First-principles data

r²SCAN gives rhombohedral Ba$_3$Sc(BO$_3$)$_3$ (space group #148) an electron self-trapping energy of 1.06 eV and a self-trapped electron level depth of 2.38 eV.